Formula & Symmetry & Functional & Remark & E$_{mix}$ (ref. Zr$_{3}$Ti$_{3}$Ge$_{2}$Si and Zr$_{3}$Hf$_{3}$Ge$_{2}$Si, both P$\bar{6}$2m) [meV/atom] \\
\hline
Ti$_{2}$HfZr$_{3}$Ge$_{2}$Si & Amm2, #38 & DFT-LDA & doubtful: it includes the strain energy of another functional's geometry & 6.781 \\